DFT results

Crystal & System & Method & Remark & DOS at the Fermi level in cation layer 7 [per eV per cation] & DOS at the Fermi level in cation layer 8 [per eV per cation] \\
\hline
wurtzite Al$_{0.67}$Sc$_{0.33}$N(0001) capacitor with short-circuited Pt(111) electrodes & 8 cation planes thick, ordered alloy with zigzag chains of the rarer cation, at +1% biaxial strain, fcc Pt strained to fit the film, abrupt single-domain model, planes counted from the interface that the polarization points away from & r²SCAN+rVV10 & not checked against measurements & 0.011 & 0.021 \\